{"compound": "(010) orthorhombic Ir3ZrMg2 surface", "space_group": "Cmmm", "system": "13.4-Å-thick slab", "method": "r²SCAN+SOC", "mean density of states in a window of roughly ±0.2 eV centred on EF [states/eV per atom]": 0.495}
{"compound": "PdRbF6", "system": "(11-20)-oriented slab, thickness: approx. 8 Å, indexing: ordered cell", "method": "PBEsol", "remark": "doubtful: the average over energy may be far from the value at the Fermi level itself, and can even change the other way", "mean density of states in a window of roughly ±0.2 eV centred on EF [states/eV per atom]": 1.600}
{"compound": "MnNi2Al3", "space_group": "P4/mmm", "method": "PBEsol", "mean density of states in a window of roughly ±0.2 eV centred on EF [states/eV per atom]": 0.448, "spin polarization near the Fermi level [%]": -17.35, "isotropic shear modulus μ (Hill approximation) [GPa]": 82.72, "isotropic Young's modulus in the Voigt–Reuss–Hill (VRH) scheme [GPa]": 212.1, "elastic stiffness c11 [GPa]": 259.8, "elastic stiffness c12 [GPa]": 100.0}
{"compound": "Al2CuAg3", "system": "(110)-oriented slab, ~9 Å thick, indexed on the ordered crystal's axes, outermost Ag replaced by Pt", "method": "r²SCAN", "remark": "doubtful", "mean density of states in a window of roughly ±0.2 eV centred on EF [states/eV per atom]": 0.262}
{"compound": "Fe2Ru2V3", "system": "(0001)-oriented slab, ~12 Å thick, indexed on the ordered crystal's axes, outermost Fe replaced by Co", "method": "PBEsol", "mean density of states in a window of roughly ±0.2 eV centred on EF [states/eV per atom]": 0.860, "spin polarization near the Fermi level [%]": -8.85, "maximum spin magnetic moment on a single atom [Bohr magnetons]": 1.748}
{"compound": "(110) tetragonal ordered Ta0.625Nb0.375 surface", "space_group": "P4/mmm", "system": "11.6-Å-thick slab", "method": "BEEF-vdW", "mean density of states in a window of roughly ±0.2 eV centred on EF [states/eV per atom]": 1.365}
{"compound": "1T-CoSe2", "method": "rVV10", "mean density of states in a window of roughly ±0.2 eV centred on EF [states/eV per atom]": 0.735, "mean magnitude of the group velocity on the Fermi surface [10⁵ m/s]": 3.681}
{"compound": "LaPtAuAl2", "system": "(100) film, about 9 Å thick (on the ordered crystal's own axes), with Ga for the outermost Al", "method": "HSEsol", "mean density of states in a window of roughly ±0.2 eV centred on EF [states/eV per atom]": 0.486}
{"compound": "tetragonal Ga2AuPtLa", "space_group": "P4/nmm", "method": "LDA", "remark": "doubtful", "mean density of states in a window of roughly ±0.2 eV centred on EF [states/eV per atom]": 0.551}
{"compound": "Al2NiPd6", "system": "(001)-oriented slab, approximately 12 Å in thickness, {110}-oriented with respect to the parent tetragonal axes", "method": "vdW-DF-cx", "mean density of states in a window of roughly ±0.2 eV centred on EF [states/eV per atom]": 0.634}
{"compound": "Sr2Au2Al", "space_group": "Fdd2", "system": "(100) surface, 8.1 Å film", "method": "r²SCAN", "mean density of states in a window of roughly ±0.2 eV centred on EF [states/eV per atom]": 0.472}
{"compound": "monoclinic In2SSeTe", "space_group": "Cm", "system": "2D form, layer count 3", "method": "r²SCAN+D3(BJ)", "mean density of states in a window of roughly ±0.2 eV centred on EF [states/eV per atom]": 0.111}
{"compound": "(110) tetragonal Sc5Sb4S surface", "space_group": "I4/mmm", "system": "5.7-Å-thick slab", "method": "PBEsol", "mean density of states in a window of roughly ±0.2 eV centred on EF [states/eV per atom]": 0.401}
{"compound": "orthorhombic AgPt", "space_group": "Pmmn", "method": "HSE06", "mean density of states in a window of roughly ±0.2 eV centred on EF [states/eV per atom]": 0.334, "mean magnitude of the group velocity on the Fermi surface [10⁵ m/s]": 9.663}
{"compound": "trigonal Co2RhLa6", "space_group": "P-31m", "method": "r²SCAN+rVV10", "mean density of states in a window of roughly ±0.2 eV centred on EF [states/eV per atom]": 0.940}
{"compound": "(10-11) rhombohedral Y4SeS2 surface", "space_group": "R-3m", "system": "16.6-Å-thick slab", "method": "r²SCAN+D3(BJ)", "mean density of states in a window of roughly ±0.2 eV centred on EF [states/eV per atom]": 0.574}